With RPBE on rescaled r2SCAN geometries, we obtain for a free-standing 1.14 nm thick (110) film of WSi2 (I4/mmm) (5 atomic layers, with 5.6 Cl atoms/nm² adsorbed in an ordered layer on the top face, 300 K, current along [1-1-1]) (remark: not checked against measurements) a conductance per unit width in the ballistic limit (Fermi energy shifted by -0.2 eV) of 6.08 G₀/nm, a conductance per unit width in the ballistic limit (Fermi energy shifted by -0.1 eV) of 6.81 G₀/nm, a conductance per unit width in the ballistic limit (Fermi energy shifted by +0.1 eV) of 6.40 G₀/nm and a conductance per unit width in the ballistic limit (Fermi energy shifted by +0.2 eV) of 5.52 G₀/nm.